1. CaFe2O4-type CaGa2O4, electrons: r²SCAN with spin–orbit coupling Seebeck coefficient S at T = 600 K and doping concentration 1e+18 cm⁻³ -439 uV/K, Seebeck coefficient S at T = 600 K and doping concentration 1e+19 cm⁻³ -246 uV/K, Seebeck coefficient S at T = 600 K and doping concentration 1e+20 cm⁻³ -89 uV/K